{"formula": "gas-phase dissociation SiH2(tBu) → SiH2 + tBu", "xc": "ωB97M-V//ωB97X-D3(BJ)", "remark": "not checked against measurements", "energy required to break the bond at T = 0 K [eV]": 2.22}
{"formula": "In-Ga-Zn oxide (amorphous, 3:2:1 metal atomic ratio)", "case": "O atom (of a hydroxyl; neighbours Ga at 1.90 Å (which has 4 O), In at 2.21 Å (6 O); H at 0.976 Å; 0.98 Å from the defect) at interstitial H (charge +1; as a hydroxyl; nearest metals Ga at 2.4 Å, Ga at 2.7 Å, In at 2.8 Å, Ga at 3.1 Å and Ga at 3.4 Å)", "xc": "HSE06 ΔSCF on r2SCAN geometries", "remark": "a learned potential made the glass; without the cell's charged background, about 0.2 eV higher per unit of positive charge", "O 1s core-level binding energy shift relative to the O average in the defect-free film [eV]": 1.73}
{"formula": "cassiterite (SnO2)", "case": "substitutional B on the O site, under the most favourable growth conditions for the dopant, Δμ_B = -2.24 eV and Δμ_O = -2.81 eV relative to the elemental phases", "xc": "r2SCAN with HSE06 band edges", "remark": "an unsure finite-size correction; not checked against measurements", "formation energy in the +5 charge state with the Fermi level at the valence band maximum [eV]": -7.42, "formation energy in the +4 charge state with the Fermi level at the valence band maximum [eV]": -5.90, "defect formation enthalpy with the Fermi energy at midgap [eV]": -0.29}
{"formula": "(2×1)-reconstructed Ge(100) surface with each dimer capped by one OH and one H and all OH on the same side of the row", "case": "band of the skeletal bend at Ge bonded to three Ge and O (mixed with the Hf-O stretch of OH bonded to Ge and Hf; antisymmetric Hf-Cl stretch of Cl bonded to Hf; one mode per cell) at the reacting site after the step O-H* + HfCl4 → O-HfCl3* + HCl, lateral cell size 1.3 nm²", "xc": "r2SCAN+rVV10", "remark": "not checked against measurements; this method's intensities are noisy on Si and Ge, and weak ones by twofold or more; the product may have lower forms", "per-cell infrared absorption intensity for light polarized normal to the surface [km/mol]": 3.3}
{"formula": "vacuum-separated Hf0.5Zr0.5O2 (100) slab containing 5 cation layers and constructed from the monoclinic structure (space group P21/c)", "case": "Hf/Zr/Hf/Zr plane sequence, bare faces", "xc": "LDA on r2SCAN+rVV10 geometries", "remark": "not checked against measurements", "surface energy per unit area (mean of both faces) [J/m2]": 2.17, "relative energy with the bulk monoclinic (P21/c) phase set to zero [meV per cation]": 745.2, "magnitude of the vacuum-level offset between the two faces [eV]": 0.20}
{"formula": "SnS-type SnSe monolayer", "case": "-2% uniaxial zigzag strain, no in-plane Poisson relaxation, optimization started from the polar phase", "xc": "r2SCAN+rVV10", "remark": "not checked against measurements", "in-plane 2D stress along armchair (negative if compressive) [N/m]": -0.42, "2D membrane stress in the zigzag (ZZ) direction (+ tensile, − compressive) [N/m]": -0.86}
{"formula": "oxygen vacancy near the a-Al2O3/a-SiO2 interface", "case": "at a depth of 4.5 Å in amorphous SiO2 from interface 2, 2-fold coordinated by Si", "xc": "HSE06 hybrid DFT", "remark": "one site in one model; a metastable level; not converged with the cell's size; this method missed its lab check; includes rebonding", "unrelaxed trap level (+2 → +1, initial-state geometry) above the valence band top of amorphous Al2O3 [eV]": 5.30, "E_rel (q: +2 → +1, after the vertical transition) [eV]": 2.27, "unrelaxed trap level (+1 → +2, initial-state geometry) above the valence band top of amorphous Al2O3 [eV]": 0.73, "E_rel (q: +1 → +2, after the vertical transition) [eV]": 2.30, "total mass-weighted displacement, +2/+1 [amu^½ Å]": 12.7}
{"formula": "amorphous-phase Ga2O3", "case": "O atom (neighbours Ga at 1.87 Å (which has 5 O), Ga at 1.89 Å (5 O), Ga at 1.89 Å (4 O); 2.71 Å from the defect) at an O vacancy (charge +2; the missing O was bonded to 3 Ga; nearest metals Ga at 1.9 Å, Ga at 2.1 Å, Ga at 2.3 Å, Ga at 3.0 Å and Ga at 3.1 Å), broadened by 1 eV, energy scale aligned to the experimental peak of ZnO", "xc": "r2SCAN with half a core hole", "remark": "not checked against measurements; a learned potential made the glass; includes a lasting rearrangement of the glass", "oxygen K-edge photoabsorption cross section at peak 1 of 3 [Mb]": 0.97, "O K-edge absorption cross section at the 2nd of 3 peaks [Mb]": 1.04, "oxygen K-edge X-ray absorption cross section at peak 3 of 3 [Mb]": 0.87}
{"formula": "perovskite SrTiO3 with 1 Mg for Ti and 2 La for Sr in 8 formula units", "case": "lowest arrangement found, stress-free, space group P1, pseudocubic axes a ≤ b ≤ c", "xc": "PBEsol on r2SCAN+rVV10 geometries", "remark": "not checked against measurements", "average Born effective charge of Sr along the a axis [e]": 2.52, "average Born effective charge of Sr along the b axis [e]": 2.61, "mean cc component of the Born effective charge tensor of Sr [e]": 2.64, "average Born effective charge of La along the a axis [e]": 4.32, "average Born effective charge of La along the b axis [e]": 4.05, "mean cc component of the Born effective charge tensor of La [e]": 4.17}
{"formula": "aqueous Al-O scission with HBr as the etching species (Al(OH)2(H2O)-OAl(OH)2(H2O) cluster for Al2O3)", "case": "pathway via initial coordination of the entering group to the metal, an alternative to the lowest one located, 3 additional explicit waters, preassembled etchant at 1 mol/L", "xc": "LC-ωPBE-D3(BJ)/SMD//B3LYP-D4", "remark": "this method missed its lab check; the metal has fewer neighbors than in many solids, so may react far more easily than its film; the metal may hold too few waters; ωB97M-V's barriers on metals are below measured ones; forms with a further bridge, which can be much lower, were left out", "Gibbs free energy barrier at 25 °C (largest rise from the reactants or any preceding minimum) [kJ mol⁻¹]": 49.4}
{"formula": "free pair of neutral selenium and silver atoms", "case": "screened-to-unscreened ratio of the internuclear potential, for the lowest state found", "xc": "scalar-relativistic r2SCAN", "remark": "not checked against measurements", "screening function at an interatomic distance of 2.2 Å": -0.000198}
{"formula": "amorphous form of AlOF", "case": "reaction Al* + F* + Hhfac(g) → Al(hfac)* + HF(g) at a top Al atom (originally bonded to 4 F and 2 O), with surface reconstruction, 1.39 nm² surface cell", "xc": "RPBE//r2SCAN+rVV10", "remark": "not checked against measurements; a state may be metastable; one site of one small amorphous model", "reaction energy of ligand uptake [eV]": 0.79}
{"formula": "4H-SiC(0001), with one H on each top Si atom, after adsorbing 3.1 HF per nm²", "case": "removal of one surface atom as SiF(g), 0.98 nm² cell", "xc": "HSE06//r2SCAN+rVV10", "remark": "not checked against measurements; a rebuilt layer, which a real surface needn't reach; an upper bound; on the hexagonally stacked one of this polytype's two terraces", "E_removal (easiest site found, any ligands from the surface) [eV]": 8.94}
{"formula": "RuOF adsorbed on the Ru(0001) surface precovered with 7.9 × 10^14 O atoms/cm²", "case": "simulation cell of 1.02 nm² in the surface plane", "xc": "r2SCAN+rVV10//rev-vdW-DF2", "remark": "the same calculation in rev-vdW-DF2 missed its lab check on clean surfaces; may be bound too weakly, as this method favours another spin", "adsorption energy (negative values indicate binding) [eV]": -4.00, "change in adsorption energy relative to the clean surface (positive = weaker binding) [eV]": 1.29}
{"formula": "sphalerite ZnTe", "case": "Na interstitial defect", "xc": "r2SCAN+rVV10 with HSE06 band edges", "remark": "a lower state may be missing", "most positive stable charge state [e]": 1, "lowest stable charge state [e]": 0.00}
{"formula": "splitting of adsorbed Ta(CH3)2(NH2)Cl2 into adsorbed Ta(CH3)2(NH)Cl2 and one hydrogen adatom on the nitrogen-terminated (10-11) plane of epsilon-phase TaN", "xc": "optB88-vdW//rev-vdW-DF2", "remark": "the same calculation in rev-vdW-DF2 missed its lab check; a reactant or product has no intact minimum", "energy barrier for the surface reaction from the adsorbed initial state [eV]": 1.18}
{"formula": "vitreous HfSiO4", "case": "reaction Hf-O + NH3 → Hf-NH2 + H-O of one molecule with one Hf-O bond, one bond selected for low TS and product energies, r = 1.97 Å, CN(attacked Hf) = 6 O, CN(leaving O) = 2 Hf, angle at the leaving atom 107°", "xc": "rev-vdW-DF2 on r2SCAN+rVV10 geometries", "remark": "barely checked against measurements; a learned potential made the glass; other bonds change too; probably about 0.2 eV too low, to judge by coupled cluster on molecules; the search is unsure in glasses with a metal; includes the molecule's move from another atom, where it may react more easily; the attacked bond doesn't fully break", "barrier height from the molecule's lowest-energy configuration adjacent to the bond [eV]": 1.80}
{"formula": "the coincidence interface of Rh(111) with bcc Ta(110)", "case": "matched at 6:5 surface cells, rotated by 19.5°, Ta strained by -0.4% and -2.4%", "xc": "DFT (PBEsol)", "remark": "the same calculation in r2SCAN missed its lab check; an idealized interface", "work of adhesion [J/m2]": 5.51}
{"formula": "solid Sn(C6H12NS2)2(C4H9)2 (C6H12NS2 has SMILES CCCCN(C)C(=S)[S-], C4H9 has SMILES [CH2-]CCC)", "case": "molecular crystal, space group C2/c, Z = 2 in the primitive cell", "xc": "r2SCAN+rVV10//rev-vdW-DF2", "remark": "the same calculation in rev-vdW-DF2 missed its lab check on differences between like compounds; melting and decomposition are ignored", "decimal logarithm of the saturated vapour pressure in Pa at 25 °C": -12.1, "decimal logarithm of the saturated vapour pressure in Pa at 225 °C": 1.0, "decimal logarithm of the saturated vapour pressure in Pa at 275 °C": 2.8, "decimal logarithm of the saturated vapour pressure in Pa at 325 °C": 4.3, "T_sub at a vapor pressure of 1 Torr [K]": 528}
{"formula": "hexagonal Cd2Ca", "sg": "#194", "case": "r2SCAN-optimized geometry", "xc": "r2SCAN + Boltzmann transport with a constant mean free path", "remark": "this method missed its lab check", "weak-field ordinary Hall coefficient at 295 K with the magnetic field along the a axis [×10⁻¹⁰ m³/C]": 11.3, "low-field ordinary Hall coeff. (295 K, B ∥ c, n-type negative) [×10⁻¹⁰ m³/C]": 2.39, "directionally averaged low-field Hall coefficient R0 at T = 295 K [×10⁻¹⁰ m³/C]": 8.34}
{"formula": "Zn and Mo co-doped wurtzite GaN (12.5% and 4.17% of cation sites, respectively)", "case": "fully relaxed, single Ga40Zn6Mo2N48 SQS", "xc": "r2SCAN meta-GGA", "remark": "the same calculation in r2SCAN+rVV10 missed its lab check", "high-frequency relative permittivity ε∞ perpendicular to c": 6.10, "high-frequency dielectric constant parallel to the c axis": 6.43}
{"formula": "interstitial O2 molecule in amorphous In-Ga-Zn oxide (In:Ga:Zn = 4:1:1)", "case": "adjacent to a void, where the charge 0 state is a triplet O2 molecule with one O bound to In (2.59 Å) and one bound to no metal", "xc": "HISS", "remark": "a learned potential made the glass; not checked against measurements, and a related check on crystals missed; one site in one model", "effective two-electron correlation energy (U_eff) [eV]": 0.69}
{"formula": "one Zr atom on free-standing monolayer 1H-WS2 with a vacancy of one W and three of its S neighbours (cut from the upper face)", "xc": "r2SCAN+rVV10", "remark": "this method missed its lab check", "adsorption energy at the most stable site, relative to the isolated atom (positive = bound) [eV]": 8.34, "lowest-energy-site energy with respect to bulk zirconium [eV]": -2.39, "ΔE_min (ref. adatom on pristine sheet) [eV]": -6.12}
{"formula": "free pair of neutral potassium and iron atoms", "case": "lowest electronic state found, relative to the separated-atom limit", "xc": "scalar-relativistic ωB97M-V", "remark": "not checked against measurements", "interaction potential at an internuclear distance of 0.5 Å [eV]": 952.5, "interaction potential at an internuclear distance of 0.6 Å [eV]": 530.6, "interaction potential at an internuclear distance of 0.7 Å [eV]": 289.4, "interaction potential at an internuclear distance of 0.8 Å [eV]": 167.4, "interaction potential at an internuclear distance of 0.9 Å [eV]": 103.7, "interaction potential at an internuclear distance of 1 Å [eV]": 67.33}
{"formula": "the gas-phase reaction GaEt3 → GaHEt2 + C2H4", "xc": "CCSD(T)//PBE0-D3(BJ)", "remark": "not checked against measurements", "enthalpy of reaction at 298 K [kJ mol⁻¹]": 109.8}
{"formula": "MoCl* dissociation into Mo* and Cl* on O-precovered, Si-terminated tetragonal MoSi2(112) (12.1 O/nm²)", "case": "simulation cell of 1.24 nm² in the surface plane", "xc": "harmonic transition-state theory on r2SCAN+rVV10//rev-vdW-DF2", "remark": "the same calculation in rev-vdW-DF2 missed its lab check on clean surfaces' barriers; the surface itself rearranges; the layer rearranges into a higher form than its reference, and a lower one may exist; an adsorbed atom has sunk below the surface; the layer has a lower arrangement that the search missed; the saddle has no imaginary mode on a rigid slab; may include a further rebuilding of the surface", "log10 k_fwd (s⁻¹) at 200 °C": 11.4, "log10 k_fwd (s⁻¹) at 300 °C": 11.6, "log10 k_fwd (s⁻¹) at 400 °C": 11.7, "log10 of the reverse rate constant in s⁻¹ at 300 °C, per site at unit coverages": 1.9}
{"formula": "N_O in amorphous In-Ga-Zn-O (In:Ga:Zn = 2:2:1)", "case": "½N2 and ½O2 reservoirs, electron chemical potential at the CBM, O site with Ga/Zn/In bonds of 1.83/1.99/2.18 Å in the defect-free cell", "xc": "DD-PBE0", "remark": "a learned potential made the glass; not checked against measurements, and a related check on crystals missed; a single hole may be bound too weakly; one site in one model", "E_f (q = 0) [eV]": 4.83}
{"formula": "monoclinic CuAgO2", "sg": "#12", "case": "crystal structure from r²SCAN, cell edges b, c, a in order of increasing length", "xc": "r2SCAN + SOC", "remark": "its Fermi surface is small, so slight doping could change this greatly; it has a gap, or nearly one, in some functional, so may be no metal; the lattice has imaginary phonons at 295 K in one or more functionals", "⟨vF⟩ [×10⁵ m/s]": 1.48}
{"formula": "a single Mo adatom on monolayer WS2", "xc": "transition-state theory on HSE06//r2SCAN+rVV10 with r2SCAN+rVV10's prefactor", "remark": "the same calculation in r2SCAN+rVV10 missed its lab check on barriers; functionals disagree on its spin; only a scale, as the barrier is under 3 kT", "jump rate per path along the easiest diffusion direction at 25 °C [s⁻¹]": 7.7e+11, "jump rate per path along the easiest diffusion direction at 100 °C [s⁻¹]": 9.3e+11, "jump rate per path along the easiest diffusion direction at 250 °C [s⁻¹]": 1.2e+12, "jump rate per path along the easiest diffusion direction at 400 °C [s⁻¹]": 1.3e+12}
{"formula": "2H-MoTe2", "case": "B interstitial defect", "xc": "r2SCAN+rVV10", "remark": "the spin is unsure; a lower state may be missing", "number of unpaired electrons in the +1 charge state": 0.0, "number of unpaired electrons in the 0 charge state": 1, "number of unpaired electrons in the -1 charge state": 0.0, "B local moment for q = 0 (PAW sphere) [μ_B]": 0.03}
{"formula": "clean Si0.5Ge0.5(001)-2×1, strained to the lattice of Si (−2.0%)", "case": "reaction GeH4(g) → GeH3* + H* (dissociative adsorption) at the two atoms of one dimer (bare Ge and bare Ge), 2.36 nm² cell", "xc": "r2SCAN+rVV10", "remark": "one random arrangement of the alloy", "TS distance between the two Ge atoms that become bonded [angstrom]": 2.88, "d(H–Ge) at the TS (bond formed) [angstrom]": 1.64, "TS bond length of the Ge–H bond that is cleaved [angstrom]": 1.90, "lower limit of the transition-state imaginary frequency [cm-1]": 351}
{"formula": "gas-phase ion-pair dissociation e⁻ + SiF2(OH) → SiF(OH)⁺ + F⁻ + e⁻", "xc": "CCSD(T)//ωB97X-D3(BJ)", "remark": "not checked against measurements", "thermochemical threshold at 0 K [eV]": 11.07}